DFT results

ordered Ga0.25Al0.75N in P-43m, -1.6% biaxial strain in the (001) plane
functional: PBE+D3
direction-averaged hole mass m_h (harmonic mean): 0.920 m_0

GeSSb2Te3, two-dimensional (2D) nanosheet, +3% uniaxial strain in its plane, at right angles to a shortest lattice vector, other dimensions held
functional: r2SCAN
remark: doubtful: the k-points may have missed a band edge, or a crossing of bands
direction-averaged hole mass m_h (harmonic mean): 0.326 m_0